Simulation summary

crystal	symmetry	system	theory	remark	result
NaRuF6	P312, #149	-	SCAN	-	net magnetic moment 0.38 μB/atom
Rb3CuI2	Immm, #71	+1% biaxial strain in the (001) plane	LDA+U	-	calculated band gap 2.31 eV
MgPt6Sn	P4/mmm, #123	-	PBEsol	-	phonon-limited resistivity at 300 K 26.1 μΩ cm
Sr2CuS3	Immm, #71	on the lattice of Ba2CuS3	HSE12	-	lowest optical phonon at the zone centre (negative if imaginary) 65.53 cm⁻¹
CuPdIn	C2/m, #12	-	LDA	doubtful: it includes the strain energy of another functional's geometry	formation energy -0.23 eV/atom
Hg3ZnS2Te2	Pmm2, #25	+2.4% biaxial strain in the (001) plane	PET-OMat-S+D3(BJ) (machine-learned potential)	-	energy relative to the unstrained cell 3.774 meV/atom; mean in-plane stress, positive in tension 0.868 GPa
Cu2CdTiS2Te2	Fmm2, #42	at 2 GPa	MACE-MPA-0 (machine-learned potential)	-	lowest optical phonon at the zone centre (negative if imaginary) 43.89 cm⁻¹
TiNiGe	Pnma, #62	+2% uniaxial strain along [010]	PBEsol	-	energy relative to the unstrained cell 3.070 meV/atom; uniaxial stress, positive in tension 3.660 GPa
Ga4PSb3	R3m	-	HSE06	-	volume 26.7 Å³/atom
LiNi2P2	I4/mmm, #139	-	SG4	-	density of states within about 0.2 eV of the Fermi level 0.513 states/eV per atom
Cs3TeO4F	P-43m, #215	+1.5% biaxial strain in the (111) plane	HSE06+BSE	-	binding energy of the lowest direct exciton 2.691 eV; energy of the lowest bright exciton 3.468 eV
Pb2GeSn	P3m1	-2.4% biaxial strain in the (0001) plane	PET-OMat-S (machine-learned potential)	without LO-TO splitting	highest zone-center phonon frequency 171 cm-1
15R-zinc sulfide	R3m, #160	+1.6% biaxial strain in the (0001) plane	AM05+U	-	energy relative to the unstrained cell 4.481 meV/atom; mean in-plane stress, positive in tension 2.393 GPa
Sr6As3I2Cl	C2/m, #12	-	MACE-MPA-0 (machine-learned potential)	-	formation energy -1.58 eV/atom
Ge4SeTe3	Cmmm	-	LDA	-	volume 23.9 Å³/atom
AuAlS2	P42/m, #84	-	MACE-MPA-0+D3(BJ) (machine-learned potential)	-	volume 23.6 Å³/atom